Simulation summary

formula  system  method  remark  areal density of contacts from the film's Pb to the electrode's Au [per nm²]  shortest length of contacts from the film's Pb to the electrode's Au [Å]  mean length of contacts from the film's Pb to the electrode's Au [Å]
short-circuited Au(001)/PbTiO3(001)/Au(001) capacitor with a tetragonal P4mm film  17-cation-plane film, PbO-ended, fcc Au epitaxially strained to the film, abrupt interfaces, one polar domain, at the interface at the head of the polarization  r2SCAN+rVV10  not checked against measurements; the electrode is strained by up to 5.7%  6.6  2.81  2.81